According to DD-PBE0 on HSE06 geometries, B on Si's site next to vanadium (V, which isn't a vacancy) on Si's site in 4H-SiC (space group P63mc) (4H polytype, charge -1, spin 1/2, on the hexagonal site of Si and the quasi-cubic site of Si, about C1 symmetry, nucleus: C with 1 B at 1.73 Å, 2 Si at 1.87 to 1.88 Å and 1 V at 1.95 Å, 1.95 Å from the atom with the most spin) has a carbon-13 contact hyperfine coupling of -17.0 MHz, a b(¹³C) (where A∥ = a + 2b) of 1.65 MHz and a Voronoi spin population of the atom of -0.021 electrons.

At the BEEF-vdW on rev-vdW-DF2 geometries level, an ordered monolayer of the carboxylic acid C7HF5O2 (R-COOH → RCOO* + ½ H2, R = pentafluorophenyl) on bare Ag(111) substrate (areal density 3.97 nm⁻², 2-molecule supercell) (remark: this kind of calculation missed its lab check; such changes were mostly too negative) shows a work function difference (coated minus uncoated) of 1.29 eV.

At the CCSD(T)//ωB97X-D3(BJ) level, the gas-phase dissociative ionization e⁻ + WClBr4 → WBr4 + Cl⁺ + 2 e⁻ (remark: not checked against measurements; some of this molecule's thresholds have a large triples correction) shows a thermochemical threshold at 0 K of 15.53 eV.

According to r²SCAN+rVV10, substitutional Ag on the Mo site in freestanding 2H-MoTe2 monolayer has a thermodynamically stable charge state with the Fermi level at mid-gap of 0.00 e.

According to rev-vdW-DF2, the reaction Ti(CH3CH(CH3)O)4* + H* → Ti(CH3CH(CH3)O)3* + CH3CH(CH3)OH* on Si/Ti-terminated Ti5Si3(0001) (remark: this method puts whole depositions too far uphill; the program warned about an electronic state) has a reaction energy for separately adsorbed reactants and products of 1.31 eV.

According to r2SCAN meta-GGA, an O atom (bonded to 3 In; 3.05 Å from the defect) at an O vacancy (charge +2; the missing O was bonded to 2 In and 2 Ga; nearest metals Ga at 2.0 Å, Ga at 2.1 Å, In at 2.6 Å, In at 2.7 Å and In at 3.6 Å) in a-InGaO (In:Ga = 3:1) (remark: such values missed their lab check; a learned potential made the glass) has an electric quadrupole coupling constant C_Q of the O-17 nucleus of 4.29 MHz and an asymmetry η_Q of the quadrupole coupling tensor of 0.15.

At the r2SCAN meta-GGA level, the recoil ejection of AlCl from the surface of pristine Al(110) after an uptake of 4.4 Cl atoms nm⁻² (kick along the outward normal to the group fragment of 1 Al and 1 Cl as a whole with ligands that it shared with its neighbours, which has 7 Al-Al, 1 Al-Cl and 1 Cl-Al bonds to the surface and whose Al lies 2.12 Å below the highest atom, 0.90 nm² cell at 0 K) shows an average Al-Al bond length to the surface before the kick of 2.85 Å, an Al–Cl bond length to the surface before the recoil of 2.48 Å, a Cl–Al bond length to the surface before the recoil of 2.27 Å, an intra-group Al-Cl bond length in the unkicked structure of 2.47 Å, an initial net Bader charge of the group of -0.20 e and a Bader charge on the kicked Al atom before the kick of 0.66 e.

At the HSE06 hybrid DFT level, the sodium–vacancy complex (Na(Ca)–V(F)) in cubic CaF2 (space group Fm-3m) (lowest-energy configuration for each charge state) (remark: the supercell may bias an open shell's anisotropy; not checked against measurements) shows a shift of the defect formation energy on -1.5% hydrostatic volume change, q = -1, Fermi level pinned at the valence band maximum of 42 meV, a shift of the defect formation energy on +1.5% hydrostatic volume change, q = -1, Fermi level pinned at the valence band maximum of -49 meV, a ΔE_f at -2% biaxial strain in the (001) plane, lowest-energy defect orientation, q = -1, E_F = E_VBM of -2 meV, a ΔE_f at +2% biaxial strain in the (001) plane, lowest-energy defect orientation, q = -1, E_F = E_VBM of -230 meV, a strain-induced shift in formation energy for the lowest-energy defect orientation, uniaxial stress along [110], -1% strain, q = -1, E_F = E_VBM of 3 meV and a strain-induced shift in formation energy for the lowest-energy defect orientation, uniaxial stress along [110], +1% strain, q = -1, E_F = E_VBM of -28 meV.

According to HSE06-D3(BJ)//r²SCAN+rVV10, the ligand transfer F* + SiCl3(CH3) → Cl* + SiFCl2(CH3), which hands Cl to a top Sc atom (originally bonded to 5 F) on 5-fold site on the ScF3(100) surface (surface area of 1.62 nm² per cell) (remark: r2SCAN+rVV10 missed its lab check on barriers; the barrier may be largely the molecule's release from another site) has an intrinsic barrier from the adsorbed state of 0.37 eV, an E_TS − E_separated reactants of -0.45 eV and a transition-state energy relative to the adsorbed products of 0.45 eV.

At the DD-r²SCAN level, Ga on Zn's site next to a vacancy of In in InGaZnO4 (space group P2/m) (with its cations ordered, on the In site with 6 O neighbours at a mean 2.19 Å, net spin 2 μB at charge +2 and 1 μB at charge +1) (remark: the same atoms are lower as another defect; from an extrapolated curve; such barriers missed their lab check, and real ones can be far lower) shows a classical e⁻ capture barrier (CCD curve crossing, q_initial = +2) of 0.46 eV and a ΔE_b for hole capture, q = +1 (classical, from potential energy curves along the configuration coordinate) of 0.00 eV.

At the harmonic transition-state theory on optB88-vdW//rev-vdW-DF2 level, the reaction Co(iPr-dad)2* → Co(CH3CH(CH3)NCHCNCH(CH3)CH3)(iPr-dad)* + H* on Si-terminated CoSi2(111) precovered with 4.0 I per nm² (1.49 nm² cell, iPr-dad: 1,4-diisopropyl-1,4-diazabutadiene) (remark: the same calculation in rev-vdW-DF2 missed its lab check on clean surfaces' barriers; may be too fast, as any rise to the separated fragments isn't counted) shows a base-10 logarithm of the forward reaction rate constant in s⁻¹ at 200 °C of 1.8, a base-10 logarithm of the forward reaction rate constant in s⁻¹ at 300 °C of 3.7, a base-10 logarithm of the forward reaction rate constant in s⁻¹ at 400 °C of 5.1 and a log10 of the reactive uptake coefficient at 300 °C, excluding site blocking by the layer of -3.8.

At the r²SCAN+rVV10 level, a free-standing (010) film of 6 cation layers cut from polar orthorhombic (Pca21) ZrO2 (polar axis c, 2×1 cell, bare, doped with 2 N for O and 1 O vacancy per 54 Å² cell, dopants in the outermost cation layer) (remark: not checked against measurements; the k-mesh can miss a band edge) shows an ionization energy of the surface near the dopants of 6.73 eV, a VBM depth below the far-side vacuum level of 7.79 eV, an electron affinity E_ea of the film face nearer the dopant atoms of 3.15 eV, a χ (surface far from the dopants) of 4.21 eV and a computed band gap E_g (counting any surface states) of 3.6 eV.

According to r²SCAN on r²SCAN+rVV10 geometries, an Al atom (bonded to 3 C, and to N of the surface) of intact adsorbed AlEt3 on clean c-TaN(100) with a distorted structure (coverage 0.65 × 10¹⁴ cm⁻²) (remark: the thin slab distorts; the surface is metastable, as it has a lower form) has a Bader atomic charge q(Al) in the electronic ground state of 2.30 e, a Bader atomic charge q(Al) in the core-hole final state, hole charge counted of 2.33 e and a ΔN_Bader of the adsorbate (core-hole state minus ground state, overestimates charge transfer) of 0.49.

According to ωB97X-D3(BJ), the transition state of the gas-phase protolysis Sc(MeCp)3 + HCOOH → Sc(HCOO)(MeCp)2 + MeCpH (singlet path; MeCpH: 1-methylcyclopentadiene) has a length of the forming H–C bond of 1.45 Å and a Mayer's bond order for the nascent hydrogen-carbon bond of 0.42.

According to r²SCAN on r²SCAN+rVV10 geometries, the reaction Se-Se + HCl → Se-Cl + H-Se of one molecule with one Se-Se bond in a-GeSe2 (at one 2.34 Å bond picked for a low transition state and for a low product, with the attacked Se bonded to 1 Se and 1 Ge, and the leaving Se to 1 Se and 1 Ge at an angle of 101° to the bond) (remark: not checked against measurements; a learned potential made the glass; counted from a lower form of the glass) has an insertion energy of the intact molecule from the gas phase to a site beside the bond in the empty glass of -0.18 eV.

According to rev-vdW-DF2, *NH2 + *O → *NH + *OH on ScSi(010) (Sc/Si-terminated, cell axes c < a < b) has a r(N···H) of the scissile bond in the transition structure of 1.46 Å, a H-O separation at the saddle point for the nascent bond of 1.18 Å, a rigid-slab imaginary frequency at the first-order saddle point, given as a positive number of 1175 cm^-1, a total net Bader charge of the adsorbed species in the TS geometry of -1.92 e and an E_ZPE(TS) − E_ZPE(IS) of -0.16 eV.

At the r²SCAN+rVV10 on rescaled r²SCAN geometries level, interstitial phosphorus diffusion in tetragonal WSi2 (space group I4/mmm) (via a kick-out step in which P replaces a lattice Si atom) (remark: not checked against measurements; reaching this path from the most stable site may cost more) shows an activation barrier for 3D migration neglecting zero-point vibrational energy of 1.53 eV and a 3D diffusion barrier with r2SCAN zero-point correction of 1.52 eV.

At the r2SCAN meta-GGA level, Ge-substituted ZnO (P63mc, Zn-site dopant fraction 6.25%, dopant concentration 2.6×10²¹ cm⁻³) (dopants neutral and periodically arranged, cell fixed at undoped r2SCAN, Wyckoff site symmetry m, no SOC) (remark: not checked against measurements) shows a VBM shift upon doping, with host-core alignment of -0.074 eV, a Bloch character retained by the valence band edge of 64 % and a Ge contribution to the valence band maximum of 0.7 %.

At the PBEsol on HSE06 geometries level, the magnesium–zinc complex (Mg(Ga)–Zn(Ga)) in zinc-blende GaP (space group F-43m) (charge -1, spin 1/2, about Cs symmetry, nucleus: Mg with 4 P at 2.45 to 2.52 Å, part of the defect, 2.52 Å from the atom with the most spin) (remark: probably depends on the cell's size; the isotropic part lacks core polarization) shows an isotropic hyperfine constant a(²⁵Mg) of 0.14 MHz and an anisotropic ²⁵Mg hyperfine coupling constant b (A∥ = a + 2b) of -0.83 MHz.

According to LAK on r²SCAN geometries, CdTe (space group F-43m) doped with 9.0×10²⁰ cm⁻³ Sb occupying 6.25% of the Te sublattice (ordered doping with neutral centers, lattice parameters constrained to undoped r2SCAN+rVV10 values, excluding spin-orbit coupling) (remark: not checked against measurements) has a free-hole count per dopant of 1.

At the ωB97X-D3(BJ) level, the transition state of the gas-phase protolysis Pt(MeCp)(CH3)2(OH) + H2O → Pt(MeCp)(CH3)(OH)2 + CH4 (singlet path) shows a length of the forming H–C bond of 1.41 Å and a Mayer's bond order for the nascent hydrogen-carbon bond of 0.46.

At the r²SCAN on HSE06 geometries level, Si on La's site next to Zr on La's site in hexagonal La2O3 (space group P-3m1) (charge +1, spin 1/2, about Cs symmetry, nucleus: Zr with 5 O at 2.04 to 2.45 Å and 1 Si at 3.09 Å, part of the defect and with the most spin) (remark: hardly checked against measurements for such a metal; this charge is never the stable one; much of the isotropic part may be the PAW potential's error; the isotropic part is numerically unsure by about 3 MHz; the orbital term is left out, and may be large; the isotropic part lacks core polarization; in a test radical the isotropic part was over 25% off the all-electron value) shows a ⁹¹Zr isotropic hyperfine coupling constant of -211 MHz.

At the r²SCAN-D4/SMD//B3LYP-D4 level, the aqueous oxidation of the Ge-Si bond of GeH(OH)2-SiH3 (a cluster model of SiGe) by H2O2 with NH3 (3 further explicit waters, etchant at 1 mol/L, its parts already together, multistep oxidation) (remark: this method missed its lab check) shows a free energy of the pre-reaction complex with respect to the isolated reactants at 25 °C of 11.5 kJ mol⁻¹, a Gibbs free energy difference ΔG at 25 °C of transition state 1 (Si-O formation accompanied by H transfer) with respect to the sum of the isolated reactants of 39.0 kJ mol⁻¹, a free energy ΔG_int at 25 °C of the reaction intermediate prior to bond scission relative to the free reactants of 31.3 kJ mol⁻¹, a Gibbs energy of the second transition state relative to the separated reactants (Ge-O forms, Ge-Si breaks, O-O breaks and 2 H transfers, 25 °C) of 20.8 kJ/mol and a G_rel of the product complex (25 °C, reference: infinitely separated reactants) of -437.9 kJ mol⁻¹.

According to r²SCAN+rVV10 with PBEsol's Born charges and ε∞, perovskite BaTiO3 with 1 Al for Ti and 1 interstitial H in 8 formula units (lowest arrangement found, stress-free, space group P1, pseudocubic axes a ≤ b ≤ c, single domain at 0 K and fixed strain) (remark: this method missed its lab check; the cell is polar, so this may be a frozen ferroelectric's response) has a Tr(ε_static)/3 of 102, a zero-frequency relative permittivity along a of 220, a b-axis static dielectric constant of 51.2 and a c-axis static dielectric constant of 34.3.